Calculated properties

[RPBE] Si2N2O (Cmc2_1), sinoite structure, axes c < b < a, uniaxial tension along [001], other stresses relaxed (remark: not checked against measurements): engineering strain corresponding to the ideal tensile strength = 20 %
[rev-vdW-DF2] SiH3N(CH3)2* → SiH2N(CH3)2* + H* on Co/Si-terminated CoSi(100) with 3.4 preadsorbed CH2CHCH2 per nm², in-plane cell area 1.17 nm² (remark: this method missed its lab check on clean surfaces' barriers; an adsorbed state may be short-lived; it may split as it lands; the barrier may be too high, as the path starts above the reactants' lowest state; the layer rearranges into a higher form than its reference, and a lower one may exist): activation energy from the adsorbed reactant = 0.34 eV
[HSE06+D3(BJ)//r2SCAN+rVV10] a 2-atom Co cluster on Si(100)-(2×1), with one Cl on each dimer atom, lowest form found, including any reaction with the surface (remark: the same calculation in r2SCAN+rVV10 missed its lab check; an atom lies within the surface; the lowest form lies wholly beneath the top layer; it reacts with the surface, and a lower structure may well be missing): −E_form per atom of the adsorbed cluster, relative to isolated adatoms (positive = stable) = 0.04 eV, energy released per atom on forming the adsorbed cluster from free gas-phase atoms (positive if exothermic) = 2.50 eV
[transition-state theory with Eckart tunneling on r2SCAN-D4//ωB97X-D3(BJ)] gas-phase protolysis Ru(MeCp)2 + HI → Ru(MeCp)I + MeCpH, MeCpH: 1-methylcyclopentadiene (remark: the same calculation in ωB97M-V missed its lab check on rates): log₁₀[k_∞(100 °C)/(cm³ molec⁻¹ s⁻¹)] = -28.4, log₁₀[k_∞(200 °C)/(cm³ molec⁻¹ s⁻¹)] = -23.8, log₁₀[k_∞(300 °C)/(cm³ molec⁻¹ s⁻¹)] = -21.5, log₁₀[k_∞(400 °C)/(cm³ molec⁻¹ s⁻¹)] = -20.3
[ωB97M-V/C-PCM//B3LYP-D4] aqueous Si-Ge scission with HF2⁻ as the etching species (SiH2(GeH3)-GeH3 cluster for SiGe), 4 extra explicit H2O, [etchant] = 1 M, associative pathway (remark: this method missed its lab check; ωB97M-V's barriers for Ge and SiGe are far above those from measured etch rates): Gibbs energy of activation at 25 °C taken as the largest increase from the reactants or any preceding minimum = 83.2 kJ/mol, log₁₀(k_TST/s⁻¹) per bond (25 °C, [etchant] = 1 M) = -1.8
[rev-vdW-DF2] the reaction Al(C2H5)3* → Al(C2H5)2* + C2H5* on Al/Ni-terminated NiAl(110) precovered with 1.2 iPr-amd per nm², 1.64 nm² cell, iPr-amd: N,N'-diisopropylacetamidinate (remark: an earlier saddle may be higher): Al–C distance in the transition state, breaking bond = 2.63 Å, modulus of the imaginary harmonic frequency of the transition structure on a rigid slab = 58 cm-1, q_Bader(ads) at the TS = 0.06 e, E_ZPE(TS) − E_ZPE(IS) = -0.01 eV
[r2SCAN+rVV10] Mg adatom on bare AlN(10-10), unreacted on the surface (remark: this method missed its lab check): adsorption energy relative to the isolated gas-phase atom (positive = exothermic) = 1.53 eV
[HSE06 on r2SCAN geometries] a-Ga-Zn-O (cation ratio Ga:Zn = 1:1), O atom (bonded to 2 Ga and 1 Zn; 2.44 Å from the defect) at an O vacancy (charge +2; the missing O was bonded to 1 Ga and 3 Zn; nearest metals Ga at 2.1 Å, Zn at 2.2 Å, Zn at 2.3 Å, Zn at 2.4 Å and Zn at 3.7 Å) (remark: such values missed their lab check; a learned potential made the glass): C_Q (e²qQ/h) of ¹⁷O = 4.83 MHz
[r²SCAN] ordered Hf0.5Zr0.5O2 (Pc), C on the O site paired with a H interstitial defect (C_O–H_i), at an O site coordinated by 2 Hf and 2 Zr (mean distance 2.19 Å), magnetic moment 1 μB in charge state -2 and 0 μB in charge state -3, metastable configuration in charge state -2 (remark: one charge is never the lowest (negative U); the host also self-traps holes; from an extrapolated curve; such barriers missed their lab check, and real ones can be far lower): classical barrier to hole trapping by the defect in charge state -3, from configuration-coordinate curves = 0.68 eV
[ωB97M-V//r2SCAN+rVV10] SrF2(111), reaction Sr* + PEt3(g) → Sr(PEt3)* at a top Sr atom (originally bonded to 7 F), 1.29 nm² cell (remark: not checked against measurements): ligand-uptake reaction energy = -0.75 eV
[optB88-vdW//rev-vdW-DF2] Mo((CH3)3CN)2(N(CH3)2)2 adsorbed on Mo(321) precovered with 5.4 CO per nm², 1.67 nm² cell (remark: the same calculation in rev-vdW-DF2 missed its lab check on clean surfaces): E_ads (negative if bound) = -3.52 eV
[PBE0-D3(BJ)/SMD//B3LYP-D4 with 12 explicit outer waters] the aqueous equilibrium [VO(H2O)5]²⁺ + C6H5O7³⁻ ⇌ [VO(C6H5O7)(H2O)2]⁻ + 3 H2O, ligand, in any protonation state: citrate (remark: the same calculation in ωB97M-V/SMD missed its lab check; the method's mean absolute error on like measurements is 3.3 log units; a structure keeps a stray imaginary mode): log10 of the complex formation constant at 25 °C = 15.7
[r²SCAN] a-In-Zn-O (cation ratio In:Zn = 1:5), O atom (of a hydroxyl; neighbours Zn at 2.02 Å (which has 4 O), In at 2.21 Å (6 O), In at 2.42 Å (5 O); H at 0.986 Å; 0.99 Å from the defect) at interstitial H (charge -1; as a hydroxyl; nearest metals Zn at 2.5 Å, Zn at 2.5 Å, Zn at 2.6 Å, Zn at 2.7 Å and In at 2.9 Å) (remark: such values missed their lab check; a learned potential made the glass; it may ionize in a larger cell; metals trap two of the electrons, and in HSE06 such forms are almost never as stable as charge +1; includes a lasting rearrangement of the glass): C_Q (e²qQ/h) of ¹⁷O = -5.05 MHz, asymmetry parameter of the nuclear quadrupole interaction = 0.51
[PBEsol on r2SCAN geometries] Ti3SiC2 (P6_3/mmc), Zn on the C site (Zn_C) (remark: not checked against measurements): Zn impurity formation energy, referenced to bulk Zn and diamond = 4.87 eV
[LDA] bilayer of GaSe-type GaInSe2 (Se-Ga-In-Se from the bottom) sliding from AbbA BccB to AbbA CaaC stacking, atomic planes listed from the bottom, A/B/C for anions and a/b/c for cations (remark: not checked against measurements): lattice parameter fixed to that of the isolated monolayer = 3.823 Å, change in the electrostatic potential jump, upper minus lower vacuum = 47.1 mV, reversible 2D polarisation P_⊥ (half the absolute change in perpendicular dipole moment per unit area) = 0.209 pC/m, sliding barrier (out of AbbA BccB stacking) = 20.12 meV per unit cell, sliding barrier per area (out of AbbA BccB stacking) = 1.590 meV/Å², sliding barrier (out of AbbA CaaC stacking) = 14.88 meV per unit cell
[RPBE on rescaled r2SCAN geometries] Cu-Al compound Cu2Al3 (P-3m1), isolated [0001] wire in vacuum, 1.09 nm in diameter,, 32 atoms per unit cell, composition Al19Cu13, T = 300 K, transport along the wire axis (remark: not checked against measurements): ballistic electrical conductance for a chemical potential shift of -0.2 eV = 6.06 G₀, ballistic electrical conductance for a chemical potential shift of -0.1 eV = 7.04 G₀, ballistic electrical conductance for a chemical potential shift of +0.1 eV = 8.35 G₀, ballistic electrical conductance for a chemical potential shift of +0.2 eV = 7.56 G₀
[r²SCAN] Mo3Si (molybdenum silicide) (Pm-3n), Sn on the Mo site (Sn_Mo): partial charge on tin from Bader analysis = 0.19 e, local magnetic moment on Sn = 0 μB, relaxation volume ΔV_rel = 6.8 Å^3, nearest Sn–Mo separation = 2.53 Å, nearest Sn–Si separation = 2.80 Å
[r2SCAN-D4//rev-vdW-DF2] solid Al(C5H7O3)3 (C5H7O3 has SMILES COC(=O)C=C(C)[O-]), molecular crystal, space group P-1, 2 formula units per primitive cell (remark: the same calculation in rev-vdW-DF2 missed its lab check on differences between like compounds; melting and decomposition are ignored; this method overstates metal-organics' vapor pressures, on average over tenfold): log10 of the vapor pressure in Pa at 25 °C = -2.2, log10 of the vapor pressure in Pa at 75 °C = 1.0, log10 of the vapor pressure in Pa at 125 °C = 3.4, log10 of the vapor pressure in Pa at 175 °C = 5.2
[HSE] alpha-Al2O3 (R-3c), Si on the Al site paired with Zn on the Al site (Si_Al–Zn_Al), lowest-energy structure taken separately for each charge (remark: the pair may not be bound; not checked against measurements): trace of the relaxation volume tensor for q = -2, E_F at the VBM = 15.1 Å^3, relaxation volume (charge state -2, electron reservoir at the CBM) = -1.3 Å^3, formation energy shift per percent of tensile biaxial (001) strain, q = -2, at E_F = E_V = -612 meV/%, rate of change of the formation energy with uniaxial-stress tensile strain along [100], q = -2, Fermi energy at the valence band edge, lowest value over orientations = -237 meV/%, formation energy change per unit tensile strain under [100] uniaxial stress, highest value over orientations, q = -2, E_F at the valence band maximum = -199 meV/%
[PBE0-D3(BJ)//ωB97X-D3(BJ)] gas-phase dissociative electron attachment e⁻ + MgH(NEt2) → Mg(NEt2)⁻ + H (remark: not checked against measurements): thermodynamic energy threshold E_thr at 0 K = 1.83 eV
[LAK on r2SCAN geometries] Ga2O3 (amorphous), Ga atom (bonded to 5 O; 3.25 Å from the defect) at interstitial H (charge +1; as a hydroxyl; nearest metals Ga at 2.5 Å, Ga at 2.5 Å, Ga at 2.8 Å, Ga at 2.9 Å and Ga at 3.2 Å) (remark: such values missed their lab check; a learned potential made the glass; includes a lasting rearrangement of the glass): ⁷¹Ga quadrupolar coupling constant C_Q = -9.4 MHz
[HSE06 on r2SCAN geometries] heavily S-doped In2O3 (Ia-3) with 2.08% substitution on the O sublattice (9.5×10²⁰ cm⁻³), periodically doped with neutral impurities, r2SCAN cell parameters from before doping, excluding SOC (remark: not checked against measurements): doping-induced shift of the lowest sublevel of the split valence band edge = -0.079 eV, SW of the lowest VBM sublevel = 20 %, doping-induced shift of the second-lowest sublevel of the split valence band edge = -0.006 eV, spectral weight w of the second-lowest-lying state split from the VB edge = 67 %
[RPBE on r2SCAN geometries] substitutional P on the Ni site in amorphous Ni50Ta50, average over sites (remark: not checked against measurements; a learned potential made the glass; only 2 sites gave a value; sites were chosen for an easy hop of the host's atom): binding energy with an adjacent nickel vacancy, positive when binding is favorable = 0.23 eV, vacancy exchange barrier with a neighboring Ni vacancy = 0.87 eV
[HSE06 on r2SCAN geometries] amorphous Ga-Zn oxide (Ga:Zn = 1:2), O atom (bonded to 1 Ga and 3 Zn; 3.99 Å from the defect) at an O vacancy (charge 0; the missing O was bonded to 3 Ga; nearest metals Ga at 1.4 Å, Ga at 1.7 Å, Ga at 2.4 Å, Zn at 3.4 Å and Zn at 3.7 Å) (remark: such values missed their lab check; a learned potential made the glass; includes a lasting rearrangement of the glass): C_Q (e²qQ/h) of ¹⁷O = -3.19 MHz
[r²SCAN] AlP (aluminum phosphide) (F-43m), (111) surface plane, step-cut slab, t = 19.0 Å, 2D cell parameters 7.74 Å, 7.74 Å and 60°, on one side, Al at 0.09 Å inward of the atom nearest the vacuum (remark: may depend on the slab's thickness): Bader charge = 2.04 e, nearest Al–P separation = 2.284 Å
[ωB97M(2) with measured sublimation enthalpies and rev-vdW-DF2's formation energy of the solid] reaction Ti(N(CH3)2)3Cp(g) + SiCl4(g) + 8 H2(g) → TiSi(s) + 3 HCN(g) + 8 CH4(g) + 4 HCl(g) (remark: the same calculation in ωB97M-V missed its lab check): ΔH_r at 298 K = 0.56 eV
[r2SCAN+rVV10//rev-vdW-DF2] SiH4/WSi2(112) adsorption system (tetragonal phase, Si-terminated, 7.2 Si/nm² preadsorbed), in-plane cell area 1.24 nm² (remark: the same calculation in rev-vdW-DF2 missed its lab check on clean surfaces): E_ads (negative if bound) = -0.28 eV, change in adsorption energy relative to the clean surface (positive = weaker binding) = -0.05 eV
[HSE] rutile TiO2, Ru on the Ti site (Ru_Ti), charge +1, spin 3/2, about D2h symmetry, nucleus: Ti with 6 O at 1.90 to 2.00 Å, 3.01 Å from the atom with the most spin, mean of 2 alike (remark: hardly checked against measurements for such a metal): ⁴⁷Ti Fermi contact term a_iso = -3.50 MHz, A_dip(⁴⁷Ti) (A∥ = A_iso + 2A_dip) = -0.45 MHz
[RPBE//rev-vdW-DF2] reaction Al(CH3CH(CH2)CH3)(Me-amd)* → Al(Me-amd)* + CH3CH(CH2)CH3* on Al-terminated Ni2Al3(10-11), Me-amd: N,N'-dimethylacetamidinate: activation energy from the adsorbed reactant = 1.66 eV
[harmonic transition-state theory on rev-vdW-DF2] the reaction Sc(Me-amd)Cp2* → Sc(cyclo[CCHCHCHCH])(Me-amd)(Cp)* + H* on Al/Sc-terminated Al3Sc(111) precovered with 2.0 Me-amd per nm², 2.03 nm² cell, Me-amd: N,N'-dimethylacetamidinate (remark: this method missed its lab check on clean surfaces' barriers; may be too fast, as any rise to the separated fragments isn't counted): 200 °C forward rate constant, log10(k/s⁻¹) = 0.2, 300 °C forward rate constant, log10(k/s⁻¹) = 2.2, 400 °C forward rate constant, log10(k/s⁻¹) = 3.7, log10 of the reactive sticking probability at 300 °C, assuming no blocking by the layer = -9.6
[LAK on r2SCAN geometries] GaSb (F-43m) at a substitutional Si doping level of 5.5×10²⁰ cm⁻³ (Sb-site dopant fraction x = 3.12%), ordered neutral dopants, r2SCAN+rVV10 lattice parameters of the pristine host, spin-orbit coupling neglected (remark: the same calculation in HSE06 missed its lab check): optical band gap widening = 0.462 eV, m*_opt (holes) = 0.328 m_0, bare free-carrier plasmon energy = 1.52 eV
[r2SCAN-D4/SMD//B3LYP-D4] HF-induced splitting of Hf(OH)3-OHf(OH)3 (HfO2 model cluster) at its Hf–O bond under aqueous conditions, 1 M etchant, 6 more waters treated explicitly, bond from the metal to the incoming group forms first (remark: this method missed its lab check; includes the metal's uptake of water; the metal may hold too few waters; forms with a further bridge, which can be much lower, were left out): ΔG_RC relative to isolated reactants (T = 25 °C) = -124.6 kJ/mol, ΔG_TS1 relative to the sum of the isolated reactants (Hf–F bond making, T = 25 °C) = -97.7 kJ/mol, ΔG(separated reactants → intermediate) at 25 °C, with the bond still intact and a new ligand other than water on the metal = -159.6 kJ/mol, G_rel(TS2) at 25 °C (Hf–O bond rupture, isolated reactants = 0) = -107.5 kJ/mol, Gibbs energy ΔG of the post-reactive complex relative to the reactants at infinite separation (25 °C) = -145.5 kJ/mol